DFT results

crystal; symmetry; system; method; remark; substitution energy [eV]
scheelite-type calcium molybdate; -; Mo-site Ni (Ni_Mo), 1/4 substitution; PBEsol; doubtful: it relaxed to a cell whose proportions differ from the given one's by over 8%; 10.15
ramsdellite TiO2; Pnma; Te substituting for Ti, 1 in 16; optB88-vdW; doubtful: it includes the strain energy of another functional's geometry; 7.34